Calculated properties

A substitutional Pd impurity at the Pt site (11-fold site) in Pt₅SnP [P4/mmm] (1 in every 20 substituted) was studied in PBEsol, where its density of states N(E) averaged over approximately EF ± 0.4 eV equals 0.370 states/eV per atom.

BeSe8 [P1] (close pair) was studied in SCAN+rVV10, where its calculated max. energy gap near EF equals 0.384 eV and its calculated energy gap between occupied and unoccupied states equals 0.384 eV.

the (0 1 0) La₂PtGa surface [P2₁/m] (8.6 Å thick film) was studied in SG4, where its density of states N(E) averaged over approximately EF ± 0.2 eV equals 1.072 states/eV per atom.

Within PBEsol+D3(BJ), the (1 0 0) CdZnSSe surface [Pmn2₁] (6.1 Å thick film) is found to have an electron affinity χ of 3.73 eV.

Ti₃SiO₈ [Immm] was studied in rigid-ion Morse (force field), where its Voigt–Reuss–Hill shear modulus equals 130.6 GPa, its Young's modulus (Voigt–Reuss–Hill average) equals 331.9 GPa, its Poisson's ratio (Voigt–Reuss–Hill average) equals 0.270, its polycrystalline longitudinal sound velocity equals 9.971 km/s, its isotropic aggregate VS equals 5.594 km/s and its elastic-constant Debye temperature TD equals 862.2 K.

A two-dimensional (2D) nanosheet of Zr₂VSe₆ was studied in EV93, where its WF equals 5.15 eV.

K₂HfZrO₆ [Cm] was studied in HSE06, where its density ρ equals 5.134 g cm⁻³, its ⟨dNN⟩ equals 2.029 Å, its lattice parameter b equals 4.123 Å, its cell length c equals 7.217 Å, its cell angle beta (conventional cell) equals 119.7 deg and its mean interatomic distance between hafnium and its 6 nearest neighbouring atoms equals 2.103 Å.

Within r2SCAN-L, a two-dimensional (2D) nanosheet of ZrSnS₃Se [Cm] (2-layer) (remark: doubtful) is found to have an electron affinity χ of 6.01 eV.

Within r2SCAN-L, a substitutional Sn impurity at the In site (site 3 of 5) in In₅GaP₂Sb₄ [P1] (1 in every 10 substituted) is found to have a density of states N(E) averaged over approximately EF ± 0.4 eV of 0.167 states/eV per atom.

A substitutional Sr impurity at the Ac site in AcScO₃ [Imma] (1 in every 8 substituted) was studied in PBEsol (remark: doubtful: the moment doesn't fit the electron count, so bands are partly filled on this k-mesh), where its net μ_spin per cell equals 0.774 μ_B and its largest single-site spin moment (m_max) equals 0.058 μ_B.

Within HSE06, the (1 1 0) YbPdBi surface [F4̄3m] (7.0 Å thick film) is found to have a density of states N(E) averaged over approximately EF ± 0.2 eV of 0.750 states/eV per atom.

Within BEEF-vdW, anti-CdI2-type Ta₂C is found to have a density of states N(E) averaged over approximately EF ± 0.4 eV of 0.277 states/eV per atom.

Within SOGGA, the (112̄0) CuFeSb surface [R3m] (8.1 Å thick film) is found to have a net magnetic moment μ of 0.85 μB/atom.

Within LDA, a substitutional In impurity at the Si site in gupeiite (Fe₃Si) (25% In doping) is found to have a density of states N(E) averaged over approximately EF ± 0.4 eV of 0.965 states/eV per atom, a spin polarization near EF of -3.09 %, a net μ_spin per cell of 20.39 μ_B and a largest single-site spin moment (m_max) of 2.488 μ_B.

Within PBEsol, the (0 1 0) Sr₂ScZrO₆ surface [P2₁/c] (11.6 Å thick film) is found to have an E_surf of 1.07 J m⁻².

P substituting for O (2-fold site) in Al5N3O3 [Pmm2] (1 in 12) was studied in r2SCAN, where its substitution energy E_sub equals 6.10 eV.

A slab cut parallel to the (100) plane of Na₄InBr₅ (≈14-Å-thick layer, film plane {310} in the underlying cubic frame, outermost Na exchanged for Ag) was studied in HSE06, where its calculated Eg (direct) equals 2.982 eV.

Within r2SCAN, the (010) surface of BeZn2S3 [Imm2] (5.5 Å film) is found to have a calculated E_gap of 2.93 eV.

Within r2SCAN+rVV10, a substitutional Sb impurity at the S site in BaLa₂S₄ [I4̄2d] (1 in every 16 substituted) is found to have a substitution energy E_sub of 3.79 eV.

In3SbTe2 [C2/m] was studied in PBEsol, where its unit-cell parameter a equals 7.473 Å, its lattice parameter b equals 12.94 Å and its cell length c equals 4.330 Å.

A neutral Sn antisite on the Se site (site 1 of 2) in Tl₂Cu₂SnSe₄ [Fmm2] (calculated in a cell of 36 atoms) was studied in HSE06, where its calculated max. energy gap near EF equals 0.410 eV and its calculated energy gap between occupied and unoccupied states equals 0.058 eV.

Within r2SCAN, the (1 1 0) Cd₂OTe surface [I4̄2d] (4.1 Å thick film) is found to have an electron affinity χ of 3.68 eV.

the (1 0 0) FeCoPt surface [I4mm] (5.3 Å thick film) was studied in HSE06 (remark: doubtful: it includes the strain energy of another functional's geometry), where its E_surf equals 1.70 J m⁻².

NiTeO4 [Imma] was studied in PET-OMat-S+D3(BJ) (machine-learned potential) (remark: not the ground state), where its volume equals 13.2 Å³ per atom.